Simulation summary

formula	case	theory	remark	oxygen-17 isotropic hyperfine coupling (HFC) [MHz]	oxygen-17 principal hyperfine parameter A of smallest magnitude [MHz]	principal ¹⁷O hyperfine coupling constant of intermediate magnitude [MHz]	¹⁷O HFC tensor principal value of greatest magnitude [MHz]
reduced-density amorphous InGaZnO4 (ρ = 5.24 g cm⁻³)	O atom (neighbours Ga at 1.85 Å (which has 3 O), Ga at 1.91 Å (4 O), In at 2.40 Å (5 O); 2.74 Å from the defect) at an O vacancy holding one H (charge 0; as H on metal; the missing O was bonded to 2 Ga and 1 Zn; nearest metals Ga at 1.7 Å, Ga at 1.8 Å, Zn at 3.1 Å, Zn at 3.4 Å and In at 3.8 Å)	LAK on r²SCAN geometries	not checked against measurements; a learned potential made the glass; this form is never the stable one in HSE06	-51.3	-38.6	-38.8	-76.5